Simulation summary

[DFT-r2SCAN] Pu₃RbCs₂F₁₂ (R-3m): hole mass (in the ab plane) = 30 m_e
[DFT-r2SCAN] GaCu₃Ti (Cmcm): mean interband ε2 from 800 to 2500 nm = 30
[DFT-HSE06] Fr2PdBr5 (P4/mmm): sizes of the largest moments within atomic spheres (Pd) = 0.38 μB
[DFT-r2SCAN] AlNbTiC (P-6m2): absorption of a small sphere in water (400 to 700 nm) = 12 μm²/μm³, absorption of a small sphere in water (700 to 1350 nm) = 5.4 μm²/μm³
[DFT-r2SCAN] Ga₂VZr₆ (P-62m): states at the Fermi level = 0.85 per eV per atom
[DFT-r2SCAN] Hf2NbIr (P4/mmm): net moment = 0.0 μB per atom
[r2SCAN+rVV10] La6PSe5 (C2/m): bulk modulus = 75 GPa
[DFT-r2SCAN] HfTa4Fe5 (P4/mmm): log moment slope with log volume = 2.71, hydrostatic bulk modulus = 194 GPa